r2SCAN+rVV10 gives the orthorhombic pyrophosphoryl fluoride(310) surface (#63) (remark: perhaps lowered by a distortion) a surface energy of 0.05 J/m2. DD-RSH-CAM predicts that monoclinic Pr<sub>2</sub>S<sub>8</sub>Si<sub>2</sub>Sr (#9) (remark: 4f levels left out) has a computed band gap of 4.35 eV.